Simulation summary

r2SCAN run on V2WCr (F-43m, No. 216) finished: L* (CIELAB colour) = 81, CIE a* = -1, CIELAB yellow-blue coordinate b* = 3, CIELAB chroma = 3
r2SCAN run on La2Pd4AlSi3 (P-4m2, No. 115) finished: L* (CIELAB colour) = 76, CIE a* = 1, CIELAB yellow-blue coordinate b* = 6, CIELAB chroma = 6
r2SCAN run on Ta5Ga2Al (I4/mcm, No. 140) finished: L* (CIELAB colour) = 76, CIE a* = 2, CIELAB yellow-blue coordinate b* = 0.00, CIELAB chroma = 2
r2SCAN run on Ni5InAs (P4/mmm) finished: L* (CIELAB colour) = 82, CIE a* = 0.00, CIELAB yellow-blue coordinate b* = 8, CIELAB chroma = 8
r2SCAN run on La2Pd4In5 (Fmmm, No. 69) finished: L* (CIELAB colour) = 76, CIE a* = 4, CIELAB yellow-blue coordinate b* = 5, CIELAB chroma = 7
r2SCAN run on Ca2Ni2Zn (Immm) finished: L* (CIELAB colour) = 77, CIE a* = 2, CIELAB yellow-blue coordinate b* = -2, CIELAB chroma = 3
r²SCAN+rVV10 run on Hf4AsTe5 (C2/m, No. 12) finished: L* (CIELAB colour) = 73, CIE a* = 2, CIELAB yellow-blue coordinate b* = 13, CIELAB chroma = 13
r2SCAN run on PrRhIn (P-62m) finished: L* (CIELAB colour) = 77, CIE a* = -2, CIELAB yellow-blue coordinate b* = -5, CIELAB chroma = 5